DFT results

Calculations on initially bare 4H-SiC(11-20), after adsorbing 1.9 I per nm² (1.07 nm² cell) with HSE06//r²SCAN+rVV10 (remark: r2SCAN+rVV10 missed its lab check on level shifts) yield a shift of the vacuum level from the unmodified surface (against the potential deep in the slab) of -0.12 eV.
Calculations on SiHI2* on Si-terminated NbSi2(10-12) precovered by CH3O* at 7.8 nm⁻² (1.53 nm² cell) with rev-vdW-DF2 (remark: this method missed its lab check on clean surfaces; the surface itself rearranges; includes a transfer of charge that depends on the cell, and is probably overstated; an adsorbed state may be short-lived; it binds differently on the clean surface) yield a change in adsorption energy from the clean surface (positive if weaker) of 1.47 eV.
Calculations on C substituting for Si close to the interface of SiO2 with the polar 4H-SiC surfaces (1.3 Å into the amorphous SiO2 from interface 2, the C face, (000-1), of 4H-SiC against SiO2, at a site bonded to 4 O) with HISS (remark: one site in one model; shallow levels aren't counted; includes a wider rearrangement of the stack; involves a charge that breaks a bond of the interface's own) yield a stable charge with the Fermi level at the VBM of 4H-SiC of 2 e and a stable charge with the Fermi level at the CBM of 4H-SiC of -2 e.
With RPBE//rev-vdW-DF2, we obtain for the reaction Pt(acac)2(g) + 3/4 CH3CH2OH(g) → Pt(s) + 7/4 Hacac(g) + 3/4 CH3CHO(g) + 3/8 C2H4(g) + 1/2 CO(g) (Hacac: acetylacetone (enol), acac: acetylacetonate) (remark: this method missed its lab check, putting depositions too far uphill) an electronic reaction energy of -0.21 eV, a reaction free energy with each gas at 1 bar (200 °C) of -1.79 eV, a reaction free energy with each gas at 1 bar (300 °C) of -2.07 eV and a reaction free energy with each gas at 1 bar (400 °C) of -2.35 eV.